Formula	Case	Functional	Remark	Result
clean Cu(111)	reaction [C4H11O3Si]H* + HfCp(NMe2)3 → [C4H11O3Si]Hf(C5H5)(NMe2)2* + HNMe2 (HfCp(NMe2)3 = (cyclopentadienyl)tris(dimethylamido)hafnium) at a full inhibitor layer of butyltrihydroxysilane (bound by Si(nBu)(OH)3 → SiC4H11O3* + ½ H2; 5.4 per nm²), less one molecule per cell,, surface cell area 1.48 nm²	r2SCAN+rVV10	not checked against measurements; from a constrained structure, not a true saddle; the reference layer relaxed to a lower form	ΔE<sub>TS</sub> (vs. separated reactants) 2.25 eV; transition-state energy relative to the adsorbed state 2.83 eV
α-cristobalite SiO2(101) with 4.9 OCH3 per nm²	reaction Mo(CO)6 → Mo(CO)5* + CO, 1.63 nm² cell	rev-vdW-DF2//r2SCAN+rVV10	r2SCAN+rVV10 missed its lab check on barriers	ΔE<sub>TS</sub> (vs. separated reactants) 1.05 eV
hydroxylated hexagonal La<sub>2</sub>O<sub>3</sub>(0001) slab with a surface OH concentration of 10.0 nm⁻²	reaction [C4H9S]* + MoO2Cl2 → Cl* + [C4H9S]MoO2Cl at a full inhibitor layer of butanethiol (bound by BuSH + OH* → C4H9S* + H2O; 5.8 per nm²), less one molecule per cell,, surface cell area 1.20 nm²	optB88-vdW//r2SCAN+rVV10	not checked against measurements; other bonds change too; the slab has a lower form; the surface has many forms, and lower ones may exist	reaction energy to the fully separated products, referenced to the separated reactants -0.08 eV
clean Mo(110)	reaction Ru(acac)2(CO)2 → Ru(acac)(CO)2* + acac* (Ru(acac)2(CO)2 = bis(acetylacetonato)dicarbonylruthenium), supercell area 1.54 nm², p<sub>gas</sub> = 10 Pa	transition-state theory on optB88-vdW//r2SCAN+rVV10	r2SCAN+rVV10 missed its lab check on sticking probabilities; a higher saddle may lie on the way; a lower path may exist; a structure isn't fully relaxed; an unconfirmed saddle; the adsorbed molecule has a nearly broken bond; the saddle may be that of another motion; with estimated vibrations	Arrhenius activation energy E<sub>a</sub> with the adsorbed state as initial state, T = 250 °C 0.13 eV; decadic logarithm of the rate coefficient in s⁻¹ for reaction out of the adsorbed state at 250 °C 10.7
clean TiN(100) surface	reaction Ru(acac)2(CO)2 → C12H13O6Ru* + H* (by C-H scission, with the H going to the surface's N; Ru(acac)2(CO)2 = bis(acetylacetonato)dicarbonylruthenium) at a full inhibitor layer of butanethiol (bound by BuSH → C4H9S* + ½ H2; 5.6 per nm²), less one molecule per cell,, surface cell area 1.78 nm²	optB88-vdW//r2SCAN+rVV10	not checked against measurements; from a constrained structure, not a true saddle; its electronic state is in doubt; the reference layer relaxed to a lower form	transition-state energy relative to the adsorbed state 4.91 eV
a-HfO<sub>2</sub> slab with 6.7 surface OH per nm²	reaction C3H3N2* + H* → imidazole at a full inhibitor layer of imidazole (bound by imidazole + OH* → C3H3N2* + H2O; 3.3 per nm²), surface cell area 1.19 nm²	optB88-vdW//r2SCAN+rVV10	r2SCAN+rVV10 missed its lab check on layers' densities and losses; one patch of a glass that a learned potential made; other bonds change too	ΔE<sub>rxn</sub> to the adsorbed products -0.27 eV; reaction energy to the separated products 1.77 eV; byproduct desorption energy, E<sub>des</sub> 2.04 eV
amorphous WO3 with 4.1 OH per nm² (a model of tungsten's native oxide)	(1-ethyl-1,4-cyclohexadiene)(ethylbenzene)ruthenium adsorbed, 1.46 nm² cell	r2SCAN+rVV10	an electron probably moves on adsorption; crowded by its periodic images; one patch of a glass that a learned potential made; the adsorbed molecule is an ion	ΔS<sub>ads</sub> (harmonic, 250 °C, 1 bar) -191 J/(mol K)
wurtzite CoO(0001) with 5.7 bridging OH per nm² (a model of native cobalt oxide)	reaction Mo(cht)(CO)3 → C10H7MoO3* + H* (by C-H scission, and then H2O leaves to the gas, taking the surface's OH with it; Mo(cht)(CO)3 = tricarbonyl(cycloheptatriene)molybdenum), supercell area 1.40 nm², p<sub>gas</sub> = 10 Pa	transition-state theory on optB88-vdW//r2SCAN+rVV10	r2SCAN+rVV10 missed its lab check on sticking probabilities; a lower path may exist; an upper limit; includes a rearrangement of the surface; the adsorbed molecule has a nearly broken bond; this method nearly closes the oxide's gap	log10 of the net rate per site in s⁻¹ at 150 °C, ignoring competing reactions -5.6; log10 of the net rate per site in s⁻¹ at 250 °C, ignoring competing reactions -2.7; log10 of the net rate per site in s⁻¹ at 350 °C, ignoring competing reactions -2.4; log10 of the net rate per site in s⁻¹ at 450 °C, ignoring competing reactions -2.2
Si(100)-(2×1), with one H on each dimer atom, carrying the product of Mo(cht)(CO)3 → Mo(cht)(CO)2* + CO	H2 adsorbed, 1.18 nm² cell	transition-state theory on rev-vdW-DF2//r2SCAN+rVV10	not checked against measurements	lg(k<sub>des</sub>/s⁻¹), molecular desorption, T = 150 °C 12.5; lg(k<sub>des</sub>/s⁻¹), molecular desorption, T = 250 °C 12.5; lg(k<sub>des</sub>/s⁻¹), molecular desorption, T = 350 °C 12.4; lg(k<sub>des</sub>/s⁻¹), molecular desorption, T = 450 °C 12.4
Si<sub>0.5</sub>Ge<sub>0.5</sub>(100) with OH on each dimer's Si and H on its Ge, on alternate sides of the row	MoO2Cl2 adsorbed on a full inhibitor layer of (dimethylamino)trimethylsilane (bound by SiMe3(NMe2) + H* → SiC3H9* + C2H7N; 3.3 per nm²), less one molecule per cell,, supercell area 1.22 nm², p<sub>gas</sub> = 10 Pa	transition-state theory on optB88-vdW//r2SCAN+rVV10	not checked against measurements; one random arrangement of the alloy; with estimated vibrations	log10 of the equilibrium site occupancy (fraction of sites) by the intact molecule at 400 °C, neglecting reactions -7.3
clean W(110)	reaction SiH2(NEt2)2 → SiH(NEt2)2* + H* (SiH2(NEt2)2 = bis(diethylamino)silane) at a full inhibitor layer of butanethiol (bound by BuSH → C4H9S* + ½ H2; 6.1 per nm²), supercell area 1.48 nm², p<sub>gas</sub> = 10 Pa	transition-state theory on rev-vdW-DF2//r2SCAN+rVV10	not checked against measurements; from a constrained structure, not a true saddle; the final products' energy is unknown; the inhibitors move aside, over an unknown barrier; with estimated vibrations	log10 of the net rate per site in s⁻¹ at 150 °C, ignoring competing reactions -106.3; log10 of the net rate per site in s⁻¹ at 250 °C, ignoring competing reactions -86.6; log10 of the net rate per site in s⁻¹ at 350 °C, ignoring competing reactions -73.3
β-Si3N4(0001) with 6.0 OH and 6.0 NH per nm², carrying the product of Ru(chd)(CO)3 → Ru(chd)(CO)2* + CO	reaction Ru(chd)(CO)2* + H2 → Ru(chd)(CO)2(H2) (which leaves the surface), supercell area 1.50 nm², p<sub>gas</sub> = 10 Pa	transition-state theory on r2SCAN+rVV10	not checked against measurements; the reference surface relaxed to a lower form; the slab has a lower form	log10 of the net rate per site in s⁻¹ at 150 °C, ignoring competing reactions -0.5; log10 of the net rate per site in s⁻¹ at 250 °C, ignoring competing reactions 0.4; log10 of the net rate per site in s⁻¹ at 350 °C, ignoring competing reactions 1.1; log10 of the net rate per site in s⁻¹ at 450 °C, ignoring competing reactions 1.5